r²SCAN+rVV10//rev-vdW-DF2 run on Co(CO)3(NO)(ads) on (Al,Co)-terminated CoAl(110) with CH3(ads) already present at 4.4 nm⁻², simulation cell of 0.91 nm² in the surface plane (remark: the slab's lower magnetic state isn't used; a rough estimate, and no saddle) finished: energy to press the molecule through the layer, relative to the gas = 0.35 eV
optB88-vdW//rev-vdW-DF2 run on TiBr4 coadsorbed with a pre-existing N(CH3)2 adlayer (3.7 per nm²) on Si-terminated C54-TiSi2(111), simulation cell of 1.36 nm² in the surface plane (remark: a rough estimate, and no saddle; the path's top lies elsewhere) finished: energy to press the molecule through the layer, relative to the gas = 0.20 eV
RPBE//rev-vdW-DF2 run on Al(CH3)3 adsorbed on Mo(321) with a precoverage of 3.6 N(CH3)2 nm⁻², simulation cell of 1.11 nm² in the surface plane (remark: a rough estimate, and no saddle) finished: energy to press the molecule through the layer, relative to the gas = 2.33 eV